Task: estimate the r²SCAN on r²SCAN+rVV10 geometries result for adsorbed atomic F on adsorbate-free Mo (110) facet (coverage 0.89 per nm²).
Answer: work function after adsorption 4.63 eV

Task: estimate the r²SCAN-D4/SMD//B3LYP-D4 result for the In–O bond-breaking step in the wet etching of In2O3 (modeled by the In(OH)2(H2O)-OIn(OH)2(H2O) cluster) by CH3COOH(aq) (3 further explicit waters, etchant at 1 mol/L, a path on which the metal first binds the new group) (remark: this method missed its lab check; the change with temperature is unreliable; the metal has fewer neighbors than in many solids, so may react far more easily than its film; the metal may hold too few waters; ωB97M-V's barriers on metals are below measured ones; forms with a further bridge, which can be much lower, were left out).
Answer: log10(k_Eyring/s⁻¹) per bond at 80 °C with 1 mol/L etchant 6.2